Computed values

According to r2SCAN meta-GGA, the (20-21) surface of Mo2Ga2C [P63/mmc] has an E<sub>surf</sub> of 1.69 J/m². At the r2SCAN meta-GGA level, the orthorhombic Zr<sub>2</sub>Ge<sub>3</sub> (112) surface [Pmmn, orthorhombic] shows an E<sub>surf</sub> of 1.15 J/m². At the r2SCAN meta-GGA level, the defect pyrochlore CsTaTeO<sub>6</sub> (011) surface [Imma, orthorhombic] shows an E<sub>surf</sub> of 0.92 J/m². According to r2SCAN+rVV10, the rhombohedral YZnAsS (10-14) surface [R3m, rhombohedral] has an E<sub>surf</sub> of 0.89 J/m².